## VWO4 (Cmmm)
r²SCAN+U results
formation energy from the elements: -2.33 eV atom⁻¹

## triclinic Cs$_2$Tl$_4$SbF$_9$ (P1)
an optimally tuned hybrid (PBE-based, with a spin-orbit correction) results
theoretical E$_g$^dir − E$_g$ (optimally tuned hybrid): 0.02 eV